Computed values

[LDA] GeS2O8 [C2/m], phosphorus-for-oxygen substitution (PO) (site 2 of 3), 1 of 24 replaced: net spin moment of the cell = 1 μB, largest spin moment on one atom = 0.299 μB
[PBEsol] calcium orthostannate [Pbam], manganese-for-tin substitution (MnSn), 1 of 8 replaced: net spin moment of the cell = 3 μB, largest spin moment on one atom = 2.599 μB
[r²SCAN+rVV10] Ba2LaRuO6 [R-3], Ga substituting for Ru, 1 in 4 (remark: not the ground state): net spin moment of the cell = 7 μB, largest spin moment on one atom = 1.568 μB
[r2SCAN] 3R-copper indium oxide, arsenic-for-oxygen substitution (AsO), 1 of 14 replaced: net spin moment of the cell = 1 μB, largest spin moment on one atom = 0.158 μB
[r2SCAN] MgCd2Zn4S7 [Cm], neutral vacancy on the cadmium sublattice (VCd) (site 1 of 2), 28-atom simulation cell (remark: doubtful: the moment doesn't fit the electron count, so bands are partly filled on this k-mesh): net spin moment of the cell = 1.884 μB, largest spin moment on one atom = 0.334 μB
[r2SCAN] barium bismuthate [R3], neutral vacancy on the barium sublattice (VBa) (site 2 of 2), 30-atom simulation cell (remark: doubtful): net spin moment of the cell = 0.250 μB, largest spin moment on one atom = 0.037 μB
[LDA] Tl2ReCl6 [Fm-3m], Te substituting for Cl, 1 in 24 (remark: not the ground state; doubtful: the moment doesn't fit the electron count, so bands are partly filled on this k-mesh): net spin moment of the cell = 10.79 μB, largest spin moment on one atom = 2.022 μB
[PBEsol] InGa4Al3N8 [Cm], Mg substituting for Al (site 3 of 3), 1 in 9 (remark: doubtful: the moment doesn't fit the electron count, so bands are partly filled on this k-mesh): net spin moment of the cell = 0.688 μB, largest spin moment on one atom = 0.070 μB
[LAK] rubidium chloride [R3m], sulfur-for-chlorine substitution (SCl) (site 2 of 2), dopant: S, 12.5%: net spin moment of the cell = 1 μB
[r2SCAN] hexagonal lithium peroxide, tantalum-for-lithium substitution (TaLi) (site 2 of 2), 1 of 16 replaced (remark: doubtful): net spin moment of the cell = 0.003 μB
[N12-SX] Ca2Bi2Se5 [P-3m1], magnesium-for-bismuth substitution (MgBi), 1 of 8 replaced (remark: doubtful): net spin moment of the cell = 0.500 μB, largest spin moment on one atom = 0.062 μB
[r2SCAN] LN-type zinc metatitanate, magnesium-for-titanium substitution (MgTi), dopant: Mg, 25%: net spin moment of the cell = 2 μB, largest spin moment on one atom = 0.402 μB
[MS0] Ba2WO5 [Pnma], rubidium-for-barium substitution (RbBa) (site 1 of 2), 1 of 8 replaced: net spin moment of the cell = 1.003 μB, largest spin moment on one atom = 0.232 μB
[r²SCAN+rVV10] stannite-type Cu2HgSnSe4, tantalum-for-tin substitution (TaSn), 1 of 4 replaced (remark: doubtful): net spin moment of the cell = 0.481 μB, largest spin moment on one atom = 0.215 μB
[r²SCAN+D3(BJ)] Ga2AlB2As5 [R3m], cadmium-for-gallium substitution (CdGa) (site 2 of 2), 1 of 6 replaced (remark: doubtful): net spin moment of the cell = 0.000 μB, largest spin moment on one atom = 0.000 μB
[r2SCAN] Li3NpO4 [Fmmm], silver-for-lithium substitution (AgLi) (site 1 of 3), 1 of 12 replaced: net spin moment of the cell = 8 μB, largest spin moment on one atom = 1.824 μB
[B3PW91] CaPd3S4 [Pm-3n], neutral vacancy on the calcium sublattice (VCa), 32-atom simulation cell (remark: doubtful): net spin moment of the cell = 0.250 μB, largest spin moment on one atom = 0.014 μB
[r²SCAN+D3(BJ)-ATM] YLu2TaO7 [Cmcm], cadmium-for-lutetium substitution (CdLu), 1 of 8 replaced: net spin moment of the cell = 0.997 μB, largest spin moment on one atom = 0.510 μB
[r²SCAN+rVV10] Ca2MnI6, tellurium-for-iodine substitution (TeI) in a sheet, 1 of 24 replaced: net spin moment of the cell = 19 μB, largest spin moment on one atom = 4.662 μB
[PBEsol+D3] BeZn4S5 [R3m], gallium-for-zinc substitution (GaZn) (site 1 of 4), 1 of 12 replaced (remark: doubtful: the moment doesn't fit the electron count, so bands are partly filled on this k-mesh): net spin moment of the cell = 0.875 μB, largest spin moment on one atom = 0.203 μB
[PBEsol] Ba2CoReO6 [Fm-3m], Nb substituting for Re, 1 in 4 (remark: not the ground state): net spin moment of the cell = 10 μB, largest spin moment on one atom = 2.471 μB
[N12] LiGaMn2O6 [R3], nitrogen-for-oxygen substitution (NO) (site 1 of 2), dopant: N, 8.33%: net spin moment of the cell = 11 μB, largest spin moment on one atom = 2.654 μB
[PBEsol+SOC] silica [P6322], iron-for-silicon substitution (FeSi), 1 of 12 replaced: net spin moment of the cell = 3.997 μB, largest spin moment on one atom = 3.150 μB, largest orbital moment on one atom, in size = 0.011 μB
[PBEsol] fergusonite yttrium niobate [C2/c], manganese-for-niobium substitution (MnNb), 1 of 4 replaced: net spin moment of the cell = 2 μB, largest spin moment on one atom = 1.486 μB